## La5PtSi4 (space group Cmcm)
r2SCAN meta-GGA results
average volume per atom: 25.9 Å^3/atom